DFT results

With LAK + Boltzmann transport, we obtain for CsCl-type IrAl(110) roughened by a two-layer-high mound of about one monolayer of its own atoms (101 Å² surface supercell) (remark: the same calculation in r2SCAN missed its lab check on pure metals; a wider cell would probably scatter more) a 1 − p, with p the Fuchs specularity parameter (0 for specular reflection) of 0.411, a resistivity increase due to surface scattering times film thickness, per surface, for thick films, averaged over the direction of current flow of 20.08 μΩ cm nm, a (ρ − ρ<sub>bulk</sub>)·d per surface of a thick film, current parallel to [001] of 12.11 μΩ cm nm and a (ρ − ρ<sub>bulk</sub>)·d per surface of a thick film, current parallel to [1-10] of 28.30 μΩ cm nm.